DFT-r2SCAN predicts that HfB in Cmcm has a magnetic moment of 0.00 μB/atom.
r²SCAN+rVV10 predicts that BaInPbH in P3m1 has a magnetic moment of 0.00 μB/atom.
r²SCANh predicts that Ba3BiP in P-6m2 has a magnetic moment of 0.00 μB/atom.
r²SCAN+rVV10 gives TaSb in P-6m2 a magnetic moment of 0.00 μB/atom.
r²SCAN+rVV10 predicts that CdP4 in P2_1/c has a magnetic moment of 0.00 μB/atom.
DFT-r2SCAN gives SnAs in Pm-3m a magnetic moment of 0.00 μB/atom.
DFT-r2SCAN gives BaUO2F4 in P-1 a magnetic moment of 0.00 μB/atom.
r²SCAN+rVV10 gives CdCl in Cmc2_1 a magnetic moment of 0.00 μB/atom.
r²SCAN+rVV10 gives delafossite AgFeO2 in R-3m a magnetic moment of 0.00 μB/atom.
r²SCAN+rVV10 gives SrCu2Si2 in I4/mmm a magnetic moment of 0.00 μB/atom.
DFT-PBEsol predicts that Li7Ge2 in P-3m1 has a magnetic moment of 0.00 μB/atom.
DFT-r2SCAN gives CsCdAsO4 in Cc a magnetic moment of 0.00 μB/atom.
r²SCAN+rVV10 predicts that BaAg2O2 in P6/mmm has a magnetic moment of 0.00 μB/atom.
DFT-r2SCAN gives BaAg3CuS3 in Cmcm a magnetic moment of 0.00 μB/atom.
DFT-r2SCAN predicts that CaSiH in Cmcm has a magnetic moment of 0.00 μB/atom.
DFT-r2SCAN gives BaCoIO6 in P312 a magnetic moment of 0.00 μB/atom.
optB86b-vdW predicts that Sr4Sb4I3 in I4/mmm has a magnetic moment of 0.00 μB/atom.
DFT-r2SCAN gives YP5 in P2_1/m a magnetic moment of 0.00 μB/atom.
r²SCAN+rVV10 predicts that KCu3Se2 in C2/m has a magnetic moment of 0.00 μB/atom.
r²SCAN+rVV10 predicts that Bi3OTe2 in P-3m1 has a magnetic moment of 0.00 μB/atom.
r²SCAN+U predicts that AlWO4 in C2/m has a magnetic moment of 0.00 μB/atom.
r²SCAN+rVV10 predicts that low kalsilite (KAlSiO4) has a magnetic moment of 0.00 μB/atom.
DFT-r2SCAN gives GdMnNiB6 in Imm2 a magnetic moment of 0.56 μB/atom.
DFT-r2SCAN gives PbPtF8 in C2 a magnetic moment of 0.00 μB/atom.